Calculated properties

Within r2SCAN, rhombohedral Ga2NiBa in R-3m is found to have a formation energy from the elements of -0.4 eV atom⁻¹.